At the DFT (PBE) level, double perovskite Cs2AgAsCl6 [Fm-3m] (-1.2% uniaxial strain along [001]) shows a calculated Eg^dir of 2.314 eV.
At the LAK level, cubic perovskite lead metastannate shows a Hill-averaged Poisson ratio of 0.268, a longitudinal wave speed cL in a polycrystal of 5.673 km/s, a polycrystalline shear wave velocity of 3.194 km/s and an elastic Debye temperature θD of 441.4 K.
According to DFT (r2SCAN), hexagonal hafnium aluminum carbide Hf2Al3C4 [P63/mmc] has a density of electronic states g(E) within roughly 0.4 eV on either side of the Fermi level of 0.094 states/eV per atom.
At the PET-OMat-S (machine-learned potential) level, orthorhombic MnFeCo2 intermetallic [Imm2] (-1.2% biaxial strain in the (001) plane) shows a volume per atom of 11.4 Å3/atom.